Y2Pt2Ag in #71 by DFT-PBEsol (remark: without LO-TO splitting) -> highest optical phonon frequency at Γ 196 cm⁻¹
Ga2AlAsSb2 in #156 by hybrid DFT (HSE06) (remark: without LO-TO splitting) -> highest optical phonon frequency at Γ 337 cm⁻¹
Al2PSb in R3m, on the lattice of Ga2PSb by DFT (r2SCAN) (remark: without LO-TO splitting) -> highest optical phonon frequency at Γ 443 cm⁻¹
Be3Hg2ZnS6 in #156 by DFT (r2SCAN) (remark: without LO-TO splitting) -> highest optical phonon frequency at Γ 647 cm⁻¹